{"compound": "bare (10-10)-oriented β-Si3N4 surface", "system": "surface Si atom (bonded to 3 N, and to Br of the adsorbate; 0.2 Å above the adsorbate-free surface's top heavy atom) beside intact adsorbed HBr, θ = 0.76 nm⁻²", "method": "HSE06 ΔSCF on r2SCAN+rVV10 geometries", "remark": "its lab check passed, but had no case like this; at best metastable, as a reacted form is lower", "core-level Si 2p3/2 binding energy (from the vacuum level of the adsorbate-free surface, calibrated to one measured line) [eV]": 108.41, "core-level Si 2p3/2 binding-energy shift (relative to the substrate's own line) [eV]": 0.97}